First-principles data

According to DFT-PBEsol, rhombohedral YCd$_2$PO$_6$ (No. 148) has a hole mass (harmonic mean over directions) of 3.143 m_e, a shear modulus (Hill average) of 81.07 GPa, a Young's modulus (Hill average) of 212.5 GPa, a Poisson's ratio (Hill average) of 0.311 and a longitudinal speed of sound in a polycrystal of 6.699 km/s.